Computed values

1. V3Ni2 (C2/c): MACE-MPA-0 (machine-learned potential) Γ-point frequency of the computational cell's topmost phonon branch 209.1 cm⁻¹